Crystal  Space group  Method  Lowest optical phonon at the zone centre (negative if imaginary) [cm⁻¹]
Al4AsP3  P-43m  DFT-PBE  122.4
antiperovskite InLa3N  -  DFT-r2SCAN  81.53